| Crystal | Symmetry | Case | Method | V/N [Å³ per atom] |
|---|---|---|---|---|
| BaSrIrO4 | I4mm, No. 107 | - | r2SCAN meta-GGA | 14.7 |
| CaPrMnO4 | Aem2, No. 39 | - | PBE+U | 13.2 |
| B3 BeSe | - | uniaxial [110] strain of +2% | MS2 | 17.2 |
| KLaSn2O6 | P4/mmm, No. 123 | P = 2.5 GPa | CHGNet 0.3.0 (machine-learned potential) | 13.7 |